DFT results

Zr<sub>4</sub>CdSiC<sub>2</sub> (space group #187) by SevenNet-0 (machine-learned potential) => single-crystal elastic constant C44 48.33 GPa, Poisson's ratio (Voigt–Reuss–Hill average) 0.342, v<sub>L</sub> (polycrystal) 5.513 km s⁻¹, isotropic aggregate V<sub>S</sub> 2.700 km s⁻¹, θ<sub>D</sub> from the mean sound velocity 348.2 K
RuNiZn<sub>2</sub> (space group #123) by HSE06 => single-crystal elastic constant C44 116.2 GPa
CaMg<sub>4</sub>Ge<sub>3</sub> (space group #123) by PET-OMAD-S (machine-learned potential) => single-crystal elastic constant C44 8.40 GPa, Poisson's ratio (Voigt–Reuss–Hill average) 0.333, v<sub>L</sub> (polycrystal) 4.658 km s⁻¹, isotropic aggregate V<sub>S</sub> 2.333 km s⁻¹, θ<sub>D</sub> from the mean sound velocity 279.4 K
MgSeO4 (space group I-4) by SevenNet-l3i5+D3(BJ) (machine-learned potential) => single-crystal elastic constant C44 5.19 GPa, Poisson's ratio (Voigt–Reuss–Hill average) 0.267, v<sub>L</sub> (polycrystal) 2.679 km s⁻¹, isotropic aggregate V<sub>S</sub> 1.511 km s⁻¹, θ<sub>D</sub> from the mean sound velocity 190.0 K
MgCdPb<sub>2</sub>P<sub>4</sub> (space group #82) by PBEsol => single-crystal elastic constant C44 32.31 GPa, Poisson's ratio (Voigt–Reuss–Hill average) 0.314, v<sub>L</sub> (polycrystal) 4.018 km s⁻¹, isotropic aggregate V<sub>S</sub> 2.092 km s⁻¹, θ<sub>D</sub> from the mean sound velocity 234.2 K
PdPtBr6 (space group R-3) by PBEsol => single-crystal elastic constant C44 8.27 GPa, Poisson's ratio (Voigt–Reuss–Hill average) 0.371, v<sub>L</sub> (polycrystal) 2.820 km s⁻¹, isotropic aggregate V<sub>S</sub> 1.276 km s⁻¹, θ<sub>D</sub> from the mean sound velocity 147.9 K
Na<sub>4</sub>BaBi<sub>2</sub> (space group #166) by vdW-DF-cx => single-crystal elastic constant C44 11.68 GPa, Poisson's ratio (Voigt–Reuss–Hill average) 0.227, v<sub>L</sub> (polycrystal) 2.920 km s⁻¹, isotropic aggregate V<sub>S</sub> 1.734 km s⁻¹, θ<sub>D</sub> from the mean sound velocity 178.1 K
HfTaCS (space group #187) by PET-MAD-S 1.6 (machine-learned potential) => single-crystal elastic constant C44 134.1 GPa, Poisson's ratio (Voigt–Reuss–Hill average) 0.240, v<sub>L</sub> (polycrystal) 5.335 km s⁻¹, isotropic aggregate V<sub>S</sub> 3.120 km s⁻¹, θ<sub>D</sub> from the mean sound velocity 425.6 K
In<sub>8</sub>As<sub>7</sub>Sb (space group #115) by PET-OMat-S+D3(BJ) (machine-learned potential) => single-crystal elastic constant C44 32.89 GPa, Poisson's ratio (Voigt–Reuss–Hill average) 0.296, Vickers hardness predicted by an empirical model 3.668 GPa, v<sub>L</sub> (polycrystal) 3.892 km s⁻¹, isotropic aggregate V<sub>S</sub> 2.096 km s⁻¹, θ<sub>D</sub> from the mean sound velocity 225.8 K
YPdP (space group #194) by WC => single-crystal elastic constant C44 46.48 GPa, Poisson's ratio (Voigt–Reuss–Hill average) 0.322, v<sub>L</sub> (polycrystal) 5.332 km s⁻¹, isotropic aggregate V<sub>S</sub> 2.731 km s⁻¹, θ<sub>D</sub> from the mean sound velocity 344.6 K
PtCuAl<sub>2</sub> (space group #139) by PET-OMat-S (machine-learned potential) (remark: doubtful: it relaxed to a cell whose proportions differ from the given one's by over 8%) => single-crystal elastic constant C44 73.46 GPa, Poisson's ratio (Voigt–Reuss–Hill average) 0.385, v<sub>L</sub> (polycrystal) 4.750 km s⁻¹, isotropic aggregate V<sub>S</sub> 2.058 km s⁻¹, θ<sub>D</sub> from the mean sound velocity 287.2 K
Pb<sub>3</sub>GeSi<sub>10</sub> (space group #160) by MACE-MPA-0 (machine-learned potential) => single-crystal elastic constant C44 6.31 GPa, Poisson's ratio (Voigt–Reuss–Hill average) 0.385
MoAu<sub>3</sub> (space group #166) by EAM (force field) => single-crystal elastic constant C44 23.56 GPa, Poisson's ratio (Voigt–Reuss–Hill average) 0.409, v<sub>L</sub> (polycrystal) 3.371 km s⁻¹, isotropic aggregate V<sub>S</sub> 1.321 km s⁻¹, θ<sub>D</sub> from the mean sound velocity 173.2 K
ZnInGaTe4 (space group I-4) by PET-OMAD-S (machine-learned potential) => single-crystal elastic constant C44 24.51 GPa, Poisson's ratio (Voigt–Reuss–Hill average) 0.252, v<sub>L</sub> (polycrystal) 3.092 km s⁻¹, isotropic aggregate V<sub>S</sub> 1.781 km s⁻¹, θ<sub>D</sub> from the mean sound velocity 187.3 K
HfTi5C3 (space group P31m) by GFN1-xTB (tight binding) => single-crystal elastic constant C44 84.51 GPa, Poisson's ratio (Voigt–Reuss–Hill average) 0.291
LiAgCaPbBr<sub>6</sub> (space group #146) by PBEsol => single-crystal elastic constant C44 8.81 GPa, maximum phonon frequency at Γ (simulation cell) 217.4 1/cm, mixing enthalpy with respect to R3 Li<sub>2</sub>CaPbBr<sub>6</sub> and R3 Ag<sub>2</sub>CaPbBr<sub>6</sub> 2.798 meV/atom, Poisson's ratio (Voigt–Reuss–Hill average) 0.373, v<sub>L</sub> (polycrystal) 2.752 km s⁻¹, isotropic aggregate V<sub>S</sub> 1.238 km s⁻¹
LiCdSb (space group #186) by PET-OMat-S+D3(BJ) (machine-learned potential) => single-crystal elastic constant C44 14.35 GPa, Poisson's ratio (Voigt–Reuss–Hill average) 0.379, v<sub>L</sub> (polycrystal) 3.154 km s⁻¹, isotropic aggregate V<sub>S</sub> 1.393 km s⁻¹, θ<sub>D</sub> from the mean sound velocity 164.0 K
TaRhCu2 (space group I4/mmm) by PET-MAD-S 1.6 (machine-learned potential) => single-crystal elastic constant C44 109.4 GPa, Poisson's ratio (Voigt–Reuss–Hill average) 0.342, v<sub>L</sub> (polycrystal) 4.813 km s⁻¹, isotropic aggregate V<sub>S</sub> 2.360 km s⁻¹, θ<sub>D</sub> from the mean sound velocity 330.3 K
RbIrTe2 (space group P63/mmc) by MACE-MPA-0+D3(BJ) (machine-learned potential) => single-crystal elastic constant C44 22.25 GPa, Poisson's ratio (Voigt–Reuss–Hill average) 0.292, v<sub>L</sub> (polycrystal) 3.293 km s⁻¹, isotropic aggregate V<sub>S</sub> 1.784 km s⁻¹, θ<sub>D</sub> from the mean sound velocity 193.6 K
Nb<sub>4</sub>C<sub>3</sub>N (space group #123) by PET-MAD-S 1.6 (machine-learned potential) => single-crystal elastic constant C44 82.64 GPa, Poisson's ratio (Voigt–Reuss–Hill average) 0.291, v<sub>L</sub> (polycrystal) 7.177 km s⁻¹, isotropic aggregate V<sub>S</sub> 3.899 km s⁻¹, θ<sub>D</sub> from the mean sound velocity 577.8 K
FeAu<sub>2</sub>Cu (space group #123) by EAM (force field) => single-crystal elastic constant C44 61.62 GPa, Poisson's ratio (Voigt–Reuss–Hill average) 0.374, v<sub>L</sub> (polycrystal) 3.658 km s⁻¹, isotropic aggregate V<sub>S</sub> 1.642 km s⁻¹, θ<sub>D</sub> from the mean sound velocity 227.1 K
CdZn3Se2Te2 (space group P3m1) by PBEsol => single-crystal elastic constant C44 17.27 GPa, Poisson's ratio (Voigt–Reuss–Hill average) 0.325, v<sub>L</sub> (polycrystal) 3.736 km s⁻¹, isotropic aggregate V<sub>S</sub> 1.901 km s⁻¹, θ<sub>D</sub> from the mean sound velocity 212.7 K
Ti4GaC2Se (space group P-6m2) by SevenNet-l3i5 (machine-learned potential) => single-crystal elastic constant C44 74.35 GPa, Poisson's ratio (Voigt–Reuss–Hill average) 0.272, v<sub>L</sub> (polycrystal) 6.602 km s⁻¹, isotropic aggregate V<sub>S</sub> 3.693 km s⁻¹, θ<sub>D</sub> from the mean sound velocity 511.8 K
Hf2ZnGa3 (space group R-3m) by PET-MAD-S 1.6 (machine-learned potential) => single-crystal elastic constant C44 80.69 GPa, Poisson's ratio (Voigt–Reuss–Hill average) 0.210, v<sub>L</sub> (polycrystal) 4.501 km s⁻¹, isotropic aggregate V<sub>S</sub> 2.728 km s⁻¹, θ<sub>D</sub> from the mean sound velocity 353.3 K
CdAgCl3 (space group P-31m) by SevenNet-0 (machine-learned potential) => single-crystal elastic constant C44 1.18 GPa, Poisson's ratio (Voigt–Reuss–Hill average) 0.374
Mo3TiC2Sn2 (space group P3m1) by PBEsol => single-crystal elastic constant C44 73.36 GPa, Poisson's ratio (Voigt–Reuss–Hill average) 0.323, v<sub>L</sub> (polycrystal) 5.725 km s⁻¹, isotropic aggregate V<sub>S</sub> 2.928 km s⁻¹, θ<sub>D</sub> from the mean sound velocity 401.0 K
RuPdZn<sub>2</sub> (space group #225) by HSE06 => single-crystal elastic constant C44 105.0 GPa, Poisson's ratio (Voigt–Reuss–Hill average) 0.304, v<sub>L</sub> (polycrystal) 5.215 km s⁻¹, isotropic aggregate V<sub>S</sub> 2.765 km s⁻¹, θ<sub>D</sub> from the mean sound velocity 384.5 K
Sr<sub>3</sub>STe<sub>2</sub> (space group #164) by PET-OMAD-S (machine-learned potential) => single-crystal elastic constant C44 33.61 GPa, Poisson's ratio (Voigt–Reuss–Hill average) 0.242, v<sub>L</sub> (polycrystal) 3.932 km s⁻¹, isotropic aggregate V<sub>S</sub> 2.294 km s⁻¹, θ<sub>D</sub> from the mean sound velocity 237.2 K
Cd5S3Te2 (space group I-4m2) by PET-OMAD-S+D3(BJ) (machine-learned potential) => single-crystal elastic constant C44 20.27 GPa, Poisson's ratio (Voigt–Reuss–Hill average) 0.382, v<sub>L</sub> (polycrystal) 3.668 km s⁻¹, isotropic aggregate V<sub>S</sub> 1.604 km s⁻¹, θ<sub>D</sub> from the mean sound velocity 179.0 K
RbLuSe<sub>2</sub> (space group #166) by PET-OMAD-S (machine-learned potential) => single-crystal elastic constant C44 29.39 GPa, Poisson's ratio (Voigt–Reuss–Hill average) 0.226, v<sub>L</sub> (polycrystal) 3.420 km s⁻¹, isotropic aggregate V<sub>S</sub> 2.034 km s⁻¹, θ<sub>D</sub> from the mean sound velocity 219.0 K
ScIn<sub>3</sub>AlN<sub>5</sub> (space group #160) by SevenNet-l3i5 (machine-learned potential) => single-crystal elastic constant C44 40.39 GPa, Poisson's ratio (Voigt–Reuss–Hill average) 0.334, v<sub>L</sub> (polycrystal) 6.095 km s⁻¹, isotropic aggregate V<sub>S</sub> 3.042 km s⁻¹, θ<sub>D</sub> from the mean sound velocity 414.7 K
YCuPdIn (space group F-43m) by PBEsol => single-crystal elastic constant C44 31.37 GPa, orientationally averaged unscreened plasma frequency 5.226 eV, direction-averaged ρλ 10.91 10⁻¹⁶ Ω m², Poisson's ratio (Voigt–Reuss–Hill average) 0.377, v<sub>L</sub> (polycrystal) 4.135 km s⁻¹, isotropic aggregate V<sub>S</sub> 1.841 km s⁻¹